{"compound": "Ag1 Cs1 S3", "space_group": "C2/c", "system": "(010) slab, film 12.9 angstroms in thickness", "method": "r2SCAN", "IP [eV]": 5.0}
{"compound": "Hf1 N5 Zr5", "space_group": "P-1", "system": "tin incorporated on the zirconium sublattice (site 3 of 3), 1 in every 15 substituted", "method": "r2SCAN", "a [Å]": 4.623, "lattice parameter b [Å]": 5.614, "unit cell dimension c [Å]": 6.449, "average distance from the dopant site to its 5 nearest neighbors [Å]": 2.369, "ΔV_atom/V_atom [%]": 0.305}
{"compound": "ordered Hf0.6Zr0.4S1.2Se0.8", "space_group": "P3m1", "system": "scandium incorporated on the zirconium sublattice (next to 6 S), 1 in every 6 substituted", "method": "PBEsol", "remark": "doubtful", "total magnetic moment per cell [μ_B]": 0.000, "max. atomic spin moment ms [μ_B]": 0.000}
{"compound": "wurtzite MgTe", "system": "rhodium incorporated on the magnesium sublattice, 1 in every 18 substituted", "method": "HSE06", "a [Å]": 4.565, "unit cell dimension c [Å]": 7.431, "average distance from the dopant site to its 4 nearest neighbors [Å]": 2.695, "ΔV_atom/V_atom [%]": -0.709}
{"compound": "Mg2ZnCoF8", "space_group": "P-1", "method": "r2SCAN", "formation energy per atom [eV per atom]": -3.2}
{"compound": "Mo8 W1", "space_group": "I4/mmm", "system": "(101) slab, film 8.9 angstroms in thickness", "method": "HISS", "work function φ [eV]": 3.9}
{"compound": "Ge3 Si3 Ta2 Ti1", "space_group": "C2", "system": "(001) slab, film 6.7 angstroms in thickness", "method": "LDA", "remark": "doubtful: it includes the strain energy of another functional's geometry", "specific surface energy [J m-2]": 2.5}
{"compound": "Al1 Pt1 Th1", "space_group": "P-62m", "method": "r2SCAN", "cell volume per atom [Å³/atom]": 21}
{"compound": "Ca1 Pd2 Sn1", "space_group": "Pmmn", "system": "neutral palladium vacancy, 32-site supercell", "method": "r2SCAN", "density of states within about 0.4 eV of the Fermi energy [states/eV per atom]": 0.409}
{"compound": "At2 Pb1", "space_group": "C2/m", "system": "tellurium incorporated on the astatine sublattice, 1 in every 24 substituted", "method": "PET-MAD-S 1.6 (machine-learned potential)", "remark": "doubtful: it includes the strain energy of another functional's geometry", "energy of substitution [eV]": 1.0}
{"compound": "Ba1 Li3 O12 Ta4", "space_group": "Im-3", "method": "LDA", "remark": "doubtful: the average over energy may be far from the value at the Fermi level itself, and can even change the other way", "density of states within about 0.4 eV of the Fermi energy [states/eV per atom]": 0.137}
{"compound": "Al4 Ge2 Y3", "space_group": "P31m", "system": "neutral aluminum-on-germanium antisite defect, 27-site supercell", "method": "PBEsol", "remark": "doubtful: the average over energy may be far from the value at the Fermi level itself, and can even change the other way", "density of states within about 0.4 eV of the Fermi energy [states/eV per atom]": 0.436}
{"compound": "ordered Mo0.25W0.75Rh2", "space_group": "Cm", "method": "r2SCAN", "cell volume per atom [Å³/atom]": 14}
{"compound": "Hg1 Pb5 Te6", "space_group": "C2/m", "system": "selenium incorporated on the tellurium sublattice (site 1 of 2), 1 in every 24 substituted", "method": "PBEsol", "a [Å]": 7.786, "lattice parameter b [Å]": 13.53, "unit cell dimension c [Å]": 7.838, "average distance from the dopant site to its 6 nearest neighbors [Å]": 3.136, "ΔV_atom/V_atom [%]": -0.378}
{"compound": "TiTa2NbMo4", "space_group": "R-3m", "system": "(11-20) surface, 6.8 Å film", "method": "MACE-MPA-0 (machine-learned potential)", "specific surface energy [J m-2]": 2.6}
{"compound": "Co1 Mn1 Sb1", "space_group": "Fm-3m", "system": "lead incorporated on the antimony sublattice (site 1 of 2), 1 in every 8 substituted", "method": "r2SCAN", "a [Å]": 11.70, "average distance from the dopant site to its 10 nearest neighbors [Å]": 2.819, "ΔV_atom/V_atom [%]": 0.586}
{"compound": "Cr3 Rh4", "space_group": "I4/mmm", "system": "(100) slab, film 6.6 angstroms in thickness", "method": "r2SCAN", "remark": "doubtful: the cells may be in different spin or electronic states, so their differences needn't come from the stated change", "specific surface energy [J m-2]": 2.0}
{"compound": "SrMn2F6", "space_group": "P-31m", "system": "(10-11) surface, 7.0 Å film", "method": "optB88-vdW", "remark": "doubtful: it includes the strain energy of another functional's geometry", "specific surface energy [J m-2]": 0.7}
{"compound": "Sb1 Sc1 Se1 Te2", "space_group": "C2/m", "system": "neutral tellurium vacancy (next to 3 Sb), 30-site supercell", "method": "HSE06+D3(BJ)", "density of states within about 0.4 eV of the Fermi energy [states/eV per atom]": 0.145}
{"compound": "Au9 Ca3 Sn2", "space_group": "C2/m", "method": "PET-MAD-S 1.6 (machine-learned potential)", "remark": "doubtful: it relaxed to a cell whose proportions differ from the given one's by over 8%", "cell volume per atom [Å³/atom]": 22}
{"compound": "Ag1 Au1 Ni4 Sn8", "space_group": "C2/m", "method": "MACE-MPA-0 (machine-learned potential)", "arithmetic mean of the Voigt and Reuss shear moduli [GPa]": 33.64, "modulus of elasticity (Hill average) [GPa]": 88.44, "highest Gamma-point phonon wavenumber of the calculated cell [1/cm]": 188.1, "ΔH_mix relative to Ni2AuSn4 (R-3m) and Ni2AgSn4 (R-3m) [meV per atom]": 0.868, "Hill-averaged Poisson ratio": 0.315, "longitudinal sound velocity vl (polycrystalline) [km s⁻¹]": 3.803}
{"compound": "Bi2 Ca1 Rh1", "space_group": "P4/nmm", "method": "PBEsol", "density of states within about 0.4 eV of the Fermi energy [states/eV per atom]": 0.599}
{"compound": "Pd14 Sc1 Zn1", "space_group": "P4/mmm", "system": "neutral boron in an interstitial position, 32-site supercell", "method": "MS-PBEl", "density of states within about 0.4 eV of the Fermi energy [states/eV per atom]": 0.940}
{"compound": "NaRaIrH6", "space_group": "F-43m", "system": "neutral Ir-on-Na antisite, 36-atom cell", "method": "r2SCAN0", "remark": "doubtful", "computed maximum bandgap in the neighbourhood of the Fermi energy [eV]": 2.810}
{"compound": "Si2 Ti1", "space_group": "P3_212", "system": "bismuth incorporated on the titanium sublattice, 1 in every 9 substituted", "method": "BEEF-vdW", "remark": "doubtful: it includes the strain energy of another functional's geometry", "energy of substitution [eV]": 5.2}
{"compound": "Ba2 S2 Te2 Zr1", "space_group": "I4/mmm", "method": "PET-OMat-S+D3(BJ) (machine-learned potential)", "cell volume per atom [Å³/atom]": 31}
{"compound": "Co3 Ge1 Ti2", "space_group": "P6_3/mmc", "method": "PBEsol", "remark": "without LO-TO splitting", "highest optical phonon frequency at Γ [1/cm]": 396}
{"compound": "Ge2 O12 Si1 Zn6", "space_group": "P1", "method": "AM05+U", "remark": "doubtful", "harmonic average of the effective mass of holes over crystal directions [m_0]": 4.610}
{"compound": "Se5 Te1 Zn6", "space_group": "P31m", "system": "(10-10) slab, film 12.1 angstroms in thickness", "method": "PBEsol+D3", "remark": "doubtful: it includes the strain energy of another functional's geometry", "specific surface energy [J m-2]": 0.6}
{"compound": "Al2 Au1 Nb1", "space_group": "P4/mmm", "system": "neutral aluminum vacancy, 32-atom cell, chemical potentials of the pure elements", "method": "r2SCAN", "formation energy E_f [eV]": 2.2}
{"compound": "Na1 O6 Ru1 Sr2", "space_group": "P2_1/c", "system": "neutral oxygen vacancy (site 2 of 3), 40-site supercell", "method": "HSE06", "computed energy gap between occupied and unoccupied states [eV]": 0.677, "total magnetic moment per cell [μ_B]": 6, "max. atomic spin moment ms [μ_B]": 1.134}
{"compound": "Hf1 Pd1 Si2", "space_group": "Pmc2_1", "system": "(010) slab, film 7.0 angstroms in thickness", "method": "HSE06", "work function φ [eV]": 3.4}